DFT results

ordered Sn0.2Si0.8C in I-4m2, neutral C vacancy (site 3 of 3), relative to the pure elements, supercell of 50 atoms
functional: DFT (r2SCAN)
formation enthalpy: 1.90 eV

Al2GaMg6O12Sc in Pm
functional: DFT (PBE)
remark: doubtful: it includes the strain energy of another functional's geometry
mixing enthalpy with respect to R3m Mg3AlGaO6 and R3m Mg3AlScO6: 1.540 meV atom⁻¹

SiTi2Zn in Pmmm
functional: DFT (r2SCAN)
electronic density of states near the Fermi level (within about 0.4 eV): 0.686 states/eV per atom

ZnAl2O4 spinel in Fd-3m, neutral H interstitial, 28-atom cell
functional: PBE0@PBE
remark: doubtful
theoretical largest eigenvalue gap in the neighborhood of the Fermi level: 2.839 eV

GeSc2Te4, Ge-site Sb in a sheet, on 1 of 4 sublattice sites
functional: DFT (LDA)
remark: doubtful: the moment doesn't fit the electron count, so bands are partly filled on this k-mesh
total magnetic moment per cell: 0.507 μB
maximum atom-resolved spin moment: 0.127 μB

Al4AsP2Sb in P-42m, neutral Al vacancy, relative to the pure elements, supercell of 32 atoms
functional: DFT (PBE)
formation enthalpy: 3.36 eV

dipotassium triselenide (K2Se3) in Cmc21, (110) slab, film 12.0 angstroms in thickness
functional: WC
CBM depth below vacuum: 3.36 eV

ordered FeGe0.5Si0.5 in P-6m2
functional: PET-OMat-S (machine-learned potential)
elastic stiffness c44: 84.92 GPa